Simulation summary

TaVFe4 (F-43m), Ru substituting for Fe, 1 in 16
functional: PBEsol
remark: doubtful
lattice parameter a: 6.613 angstrom
average bond length at the dopant site (6 nearest neighbors): 2.397 angstrom
relative change in mean atomic volume: 1.723 %

zirconium ruthenium palladium silicide Zr₂Ru₃PdSi₃ (Amm2, No. 38), (010) face, 5.4 Å thick film
functional: r2SCAN
electronic DOS in a window of about ±0.2 eV centered on the Fermi energy: 0.733 states/eV per atom

intermetallic CaRhZn (C2/m, No. 12)
functional: r2SCAN
electronic DOS in a window of about ±0.4 eV centered on the Fermi energy: 0.518 states/eV per atom

CsCl-type OsAl(110) surface, 6.4 Å thick film
functional: PBEsol
surface energy σ: 2.70 J m⁻²

ruthenium antimonide RuSb (Pnma, No. 62), (010) face, 7.6 Å thick film
functional: r2SCAN
surface energy σ: 1.57 J m⁻²

intermetallic Cr₇Fe (R-3m, No. 166), substitutional Mn on the Fe site, 1 of 4 replaced
functional: r2SCAN
electronic DOS in a window of about ±0.4 eV centered on the Fermi energy: 0.769 states/eV per atom
spin polarisation in the vicinity of the Fermi level: 15.76 %
total magnetic moment per cell: 7.301 Bohr magnetons
highest spin magnetic moment among all atomic sites: 2.327 Bohr magnetons

potassium lithium chromium oxide KLiCrO₄ (I-4, No. 82), (100) face, 11.0 Å thick film
functional: HSE06
calculated E_gap: 4.22 eV

potassium gold chloride KAuCl₂ (C2/m, No. 12), (010) face, 14.8 Å thick film
functional: LDA
electron affinity: 2.58 eV

Hf4Se, (100) film, about 8 Å thick, with Zr for the outermost Hf
functional: N12
electronic DOS in a window of about ±0.2 eV centered on the Fermi energy: 1.193 states/eV per atom

zinc-blende AlP, substitutional vanadium on the Al site, 1 of 27 replaced
functional: SCAN+rVV10
total magnetic moment per cell: 1.999 Bohr magnetons
highest spin magnetic moment among all atomic sites: 1.865 Bohr magnetons

intermetallic CrNi₄ (I4/m, No. 87)
functional: optB88-vdW
electronic DOS in a window of about ±0.2 eV centered on the Fermi energy: 1.239 states/eV per atom

K₅H₃F₂ (C2/m, No. 12)
functional: PBEsol
remark: doubtful
reciprocal of the direction-averaged inverse hole effective mass: 1.777 m0